DFT results

crystal  system  method  remark  result
InGaZnO<sub>4</sub> (amorphous, low density, 5.24 g/cm³)  Zn atom (bonded to 3 O at 1.84 to 1.90 Å), sample 4, generated by quenching, no defect introduced  HSE06 on r2SCAN geometries  such values missed their lab check; a learned potential made the glass  ⁶⁷Zn quadrupole coupling C_Q (eQV_zz/h) 55.7 MHz
non-crystalline In–Ga–Zn oxide with [In]:[Ga]:[Zn] = 1:1:2  Zn atom (bonded to 5 O at 2.05 to 2.10 Å), sample 6, generated by quenching, no defect introduced  r2SCAN with semicore states  such values missed their lab check; a learned potential made the glass  ⁶⁷Zn quadrupole coupling C_Q (eQV_zz/h) 19.7 MHz
non-crystalline In–Ga–Zn oxide with [In]:[Ga]:[Zn] = 3:1:2  Zn atom (bonded to 4 O; 3.42 Å from the defect) at an O vacancy (charge +2; the missing O was bonded to 2 In and 1 Ga; nearest metals In at 2.2 Å, In at 2.5 Å, Ga at 3.0 Å, Ga at 3.1 Å and In at 3.3 Å)  r²SCAN  such values missed their lab check; a learned potential made the glass; includes a lasting rearrangement of the glass  ⁶⁷Zn quadrupole coupling C_Q (eQV_zz/h) 26.4 MHz; asymmetry parameter of the nuclear quadrupole interaction 0.85
amorphous In-Zn-O with In:Zn = 1:5  Zn atom (bonded to 4 O at 1.89 to 2.01 Å), sample 2, generated by quenching, no defect introduced  r2SCAN with semicore states  such values missed their lab check; a learned potential made the glass  ⁶⁷Zn quadrupole coupling C_Q (eQV_zz/h) -22.8 MHz